Calculated properties

Cd4BeS5 in I-4
functional: HSE06
calculated band gap: 2.6 eV

BaSeF in C2/m
functional: r²SCAN
calculated band gap: 2.2 eV

KCdAsO4 in R-3
functional: r²SCAN
calculated band gap: 3.0 eV

Pb16Zn4Ti4Nb7AsO48 in Cm
functional: HSE06
calculated band gap: 3.1 eV

Nd2NCl3 in Pbcn
functional: r²SCAN+rVV10
remark: 4f levels left out
calculated band gap: 3.8 eV

Bi23ScGe2O40 in P1
functional: r²SCANh
calculated band gap: 3.7 eV

Al4SnC4 in P6_3mc
functional: HSE06
calculated band gap: 1.4 eV

CaSb2Te4 in R-3m
functional: HSE06
calculated band gap: 0.9 eV

Cd3Zn2Se4S in Imm2
functional: DD-r²SCANH with spin-orbit coupling
calculated band gap: 2.2 eV

Tl4V2O7 in P-3m1
functional: DD-r²SCANH with spin-orbit coupling
calculated band gap: 3.5 eV

Bi8Ga16TeS31 in P1
functional: r²SCANh
calculated band gap: 3.2 eV

LaC2BrO6 in C2/c
functional: HSE06
calculated band gap: 5.0 eV

olivine LiInGeO4
functional: HSE06
calculated band gap: 4.3 eV

β-Ge3N4
functional: an optimally tuned hybrid with spin-orbit coupling
calculated band gap: 4.1 eV

HgMoN2 in P63mc
functional: HSE06
calculated band gap: 0.0 eV

Ti4SnO10 in P-1
functional: HSE06
calculated band gap: 3.5 eV